Simulation summary

Q: What does r2SCAN+rVV10 give for NdHoCl3 in C2/m?
A: The electron density of states mass is 4.6 m_e, the effective density of conduction states at 300 K is 2.5e+20 per cm³, the distance to the next conduction band is 0.03 eV, the hole mass is 2.1 m_e, the hole density of states mass is 5.1 m_e and the effective density of valence states at 300 K is 2.9e+20 per cm³.

Task: estimate the r²SCAN result for CsPb2O4 in R3m.
Answer: electron density of states mass 1.7 m_e, effective density of conduction states at 300 K 5.5e+19 per cm³, distance to the next conduction band 1.51 eV, hole mass 10 m_e, hole density of states mass 16 m_e and effective density of valence states at 300 K 1.7e+21 per cm³

Q: What does r²SCAN give for germanium(IV) oxide in Ama2?
A: The electron density of states mass is 0.49 m_e, the effective density of conduction states at 300 K is 8.7e+18 per cm³, the distance to the next conduction band is 1.63 eV, the hole mass is 12 m_e, the hole density of states mass is 9.3 m_e and the effective density of valence states at 300 K is 7.2e+20 per cm³.

Q: What does r2SCAN+rVV10 give for CdIn2GeAs4 in I-42m?
A: The electron density of states mass is 0.019 m_e, the effective density of conduction states at 300 K is 6.7e+16 per cm³, the distance to the next conduction band is 1.39 eV, the hole mass is 0.32 m_e, the hole density of states mass is 0.47 m_e and the effective density of valence states at 300 K is 8e+18 per cm³.

Q: What does r²SCAN give for GeSe in R3m?
A: The electron density of states mass is 0.59 m_e, the effective density of conduction states at 300 K is 1.1e+19 per cm³, the distance to the next conduction band is 0.81 eV, the hole mass is 0.30 m_e, the hole density of states mass is 1.9 m_e and the effective density of valence states at 300 K is 6.7e+19 per cm³.

Q: What does r²SCAN give for Cu3(PO4)2 in P21/c?
A: The electron density of states mass is 8.2 m_e, the effective density of conduction states at 300 K is 5.9e+20 per cm³, the distance to the next conduction band of its spin is 0.00 eV, the distance to the conduction bottom of the other spin is 0.25 eV, the hole mass is 12 m_e and the hole density of states mass is 12 m_e.

Q: What does r2SCAN+rVV10 give for C6H10S2 in P21/c?
A: The electron density of states mass is 6.2 m_e, the effective density of conduction states at 300 K is 3.9e+20 per cm³, the distance to the next conduction band is 0.00 eV, the hole mass is 1.9 m_e, the hole density of states mass is 2.2 m_e and the effective density of valence states at 300 K is 8.3e+19 per cm³.

Task: estimate the r²SCAN result for Ba2(CN2)F2 in P-3m1.
Answer: electron density of states mass 0.62 m_e, effective density of conduction states at 300 K 1.2e+19 per cm³, distance to the next conduction band 1.52 eV, hole mass 20 m_e, hole density of states mass 26 m_e and effective density of valence states at 300 K 3.4e+21 per cm³

Task: estimate the r2SCAN+rVV10 result for RbNaCuBr4 in P-1.
Answer: electron density of states mass 6.9 m_e, effective density of conduction states at 300 K 4.6e+20 per cm³, distance to the next conduction band of its spin 0.00 eV, hole mass 11 m_e, hole density of states mass 8.4 m_e and effective density of valence states at 300 K 6.1e+20 per cm³

Task: estimate the r²SCAN result for RbPuP2S7 in P21/c.
Answer: electron density of states mass 12 m_e, effective density of conduction states at 300 K 1.1e+21 per cm³, distance to the next conduction band of its spin 0.00 eV, distance to the conduction bottom of the other spin 1.10 eV, hole density of states mass 10 m_e and effective density of valence states at 300 K 7.9e+20 per cm³

Task: estimate the r2SCAN+U result for K2NiF5 in P4/mmm.
Answer: electron density of states mass 22 m_e, effective density of conduction states at 300 K 2.5e+21 per cm³, distance to the next conduction band of its spin 1.45 eV, hole mass 1.9 m_e, hole density of states mass 10 m_e and effective density of valence states at 300 K 8.2e+20 per cm³

Q: What does r2SCAN+rVV10 give for C15H16O3S in Pc?
A: The electron density of states mass is 3.9 m_e, the effective density of conduction states at 300 K is 1.9e+20 per cm³, the distance to the next conduction band is 0.00 eV, the hole mass is 11 m_e, the hole density of states mass is 7.2 m_e and the effective density of valence states at 300 K is 4.8e+20 per cm³.

Task: estimate the r²SCAN result for CdZnS2 in I-42d.
Answer: electron density of states mass 0.18 m_e, effective density of conduction states at 300 K 1.9e+18 per cm³, distance to the next conduction band 1.67 eV, hole mass 0.84 m_e, hole density of states mass 1.6 m_e and effective density of valence states at 300 K 5e+19 per cm³

Q: What does r2SCAN+rVV10 give for Rb2TeSe4 in C2/m?
A: The electron density of states mass is 1.7 m_e, the effective density of conduction states at 300 K is 5.4e+19 per cm³, the distance to the next conduction band is 0.64 eV, the hole mass is 0.72 m_e, the hole density of states mass is 1.2 m_e and the effective density of valence states at 300 K is 3.3e+19 per cm³.

Q: What does r2SCAN+rVV10 give for SrCaHgP2 in Cmc21?
A: The electron density of states mass is 0.20 m_e, the effective density of conduction states at 300 K is 2.2e+18 per cm³, the distance to the next conduction band is 0.38 eV, the hole mass is 0.32 m_e, the hole density of states mass is 0.39 m_e and the effective density of valence states at 300 K is 6.2e+18 per cm³.

Q: What does r²SCAN give for CsP3O8 in P-3?
A: The electron density of states mass is 0.58 m_e, the effective density of conduction states at 300 K is 1.1e+19 per cm³, the distance to the next conduction band is 1.79 eV, the hole mass is 3.9 m_e, the hole density of states mass is 5.9 m_e and the effective density of valence states at 300 K is 3.6e+20 per cm³.

Task: estimate the r²SCAN result for α-plumbous fluoride.
Answer: electron density of states mass 0.90 m_e, effective density of conduction states at 300 K 2.1e+19 per cm³, distance to the next conduction band 0.38 eV, hole mass 2.0 m_e, hole density of states mass 3.0 m_e and effective density of valence states at 300 K 1.3e+20 per cm³

Q: What does r2SCAN+U give for MoSi2O6 in C2/c?
A: The electron density of states mass is 7.2 m_e, the effective density of conduction states at 300 K is 4.8e+20 per cm³, the distance to the next conduction band of its spin is 0.20 eV, the distance to the conduction bottom of the other spin is 1.22 eV, the hole mass is 4.7 m_e and the hole density of states mass is 4.2 m_e.

Q: What does r2SCAN+rVV10 give for Rb2CeErSe4 in P2/m?
A: The electron density of states mass is 1.5 m_e, the effective density of conduction states at 300 K is 4.7e+19 per cm³, the distance to the next conduction band of its spin is 0.00 eV, the hole density of states mass is 27 m_e, the effective density of valence states at 300 K is 3.5e+21 per cm³ and the distance to the next valence band of its spin is 1.49 eV.

Task: estimate the r²SCAN result for TaO2 in I41/a.
Answer: electron density of states mass 1.0 m_e, effective density of conduction states at 300 K 2.6e+19 per cm³, distance to the next conduction band 0.02 eV, hole mass 3.1 m_e, hole density of states mass 6.8 m_e and effective density of valence states at 300 K 4.4e+20 per cm³

Q: What does r2SCAN+U give for NaMnAs2O7 in C2?
A: The electron density of states mass is 2.3 m_e, the effective density of conduction states at 300 K is 8.5e+19 per cm³, the distance to the next conduction band of its spin is 2.04 eV, the hole mass is 1.0 m_e, the hole density of states mass is 2.8 m_e and the effective density of valence states at 300 K is 1.2e+20 per cm³.

Task: estimate the r²SCAN result for antimonous sulfate in R-3c.
Answer: electron density of states mass 5.6 m_e, effective density of conduction states at 300 K 3.3e+20 per cm³, distance to the next conduction band 0.00 eV, hole mass 1.2 m_e, hole density of states mass 1.2 m_e and effective density of valence states at 300 K 3.3e+19 per cm³

Task: estimate the r²SCAN result for Ba2PmAg5S6 in C2/m.
Answer: electron density of states mass 0.71 m_e, effective density of conduction states at 300 K 1.5e+19 per cm³, distance to the next conduction band 0.74 eV, hole mass 1.1 m_e, hole density of states mass 1.1 m_e and effective density of valence states at 300 K 3e+19 per cm³

Task: estimate the r2SCAN+U result for AgFeO2 in C2/c.
Answer: electron density of states mass 1.3 m_e, effective density of conduction states at 300 K 3.6e+19 per cm³, distance to the next conduction band of its spin 0.08 eV, hole mass 2.0 m_e, hole density of states mass 5.4 m_e and effective density of valence states at 300 K 3.2e+20 per cm³